{"compound": "monoclinic copper germanium sulfide", "system": "Mg_Cu, 4a site at x = 0, y = 0.08, z = 0, growth conditions giving the lowest defect formation energy", "method": "r2SCAN with HSE06 band edges", "remark": "further charges may be stable", "formation energy with the Fermi level at midgap [eV]": 0.82}
{"compound": "CaZr2TeO8", "space_group": "Cmmm", "system": "Ca on Zr's site, in the growth that favours it most", "method": "r2SCAN with HSE06 band edges", "formation energy with the Fermi level at midgap [eV]": 1.92}
{"compound": "cadmium selenide", "space_group": "P63mc", "system": "Va_Cd, Wyckoff position 2b at (1/3, 2/3, 0.25), growth conditions that minimize the defect formation energy", "method": "r2SCAN+rVV10 with HSE06 band edges", "remark": "further charges may be stable", "formation energy with the Fermi level at midgap [eV]": 1.70}
{"compound": "La2GaN3", "space_group": "C2/c", "system": "Va_Ga, in equilibrium with the host's decomposition products", "method": "r2SCAN with HSE06 band edges", "remark": "further charges may be stable", "formation energy with the Fermi level at midgap [eV]": 3.73}
{"compound": "HoCuS2", "space_group": "Pnma", "system": "S vacancy, site 4c at 0.3 0.25 0.26, in the growth that favours it most", "method": "r2SCAN with HSE06 band edges", "remark": "further charges may be stable", "formation energy with the Fermi level at midgap [eV]": 3.29}
{"compound": "Mg2TaN3", "space_group": "C2/m", "system": "Ti_Ta, optimal growth conditions for forming the defect", "method": "r2SCAN with HSE06 band edges", "formation energy with the Fermi level at midgap [eV]": 0.34}
{"compound": "CuAsO4", "space_group": "C2/m", "system": "C on O's site, site 4i at 0.44 0 0.14, in equilibrium with the phases into which the crystal would decompose", "method": "r2SCAN+rVV10 with HSE06 band edges", "remark": "further charges may be stable", "formation energy with the Fermi level at midgap [eV]": 5.71}
{"compound": "AgZn2InTe4", "space_group": "I-42m", "system": "Va_Ag, optimal growth conditions for forming the defect", "method": "r2SCAN+rVV10 with HSE06 band edges", "formation energy with the Fermi level at midgap [eV]": 0.04}